First-principles data

Formula; Symmetry; Case; Method; Remark; Result
CsRbGeF6; #216; neutral antisite Cs on the Rb sublattice, 36-atom cell, from the pure elements; PBE; -; formation energy E_f -0.09 eV
Al6Ga2P7N; Cm; -; PBE; -; "orientationally averaged effective hole mass (harmonic average) 0.498 mₑ; ΔH_mix relative to Al3GaN4 (P63mc) and Al3GaP4 (P63mc) 80.38 meV atom⁻¹"
MgAg2Cd; Fm-3m; -; PBEsol; -; "density of electronic states g(E) within roughly 0.2 eV on either side of the Fermi level 0.262 states/eV per atom; Fermi velocity averaged over the Fermi surface 13.77 10⁵ m/s"
CsAu3S2; #164; -; rev-vdW-DF2; -; electron effective mass 0.42 mₑ
MgNi2O4; I41/a; -; LDA; doubtful; heat of formation -1.66 eV atom⁻¹
GaSbTe3; #160; Pb-for-Ga substitution, 14.3% Pb; PBE+D3(BJ); -; "cell parameter a 4.154 Å; cell length c 29.02 Å; average nearest-neighbor distance at the 6-coordinate dopant site 3.105 Å; volumetric strain based on volume per atom 1.939 %"
TaNbWC3(110) surface; #107; 6.6 Å film; MS2; -; workfunction 3.74 eV
Ti3CN2; #164; -; PBEsol; -; density of electronic states g(E) within roughly 0.2 eV on either side of the Fermi level 0.379 states/eV per atom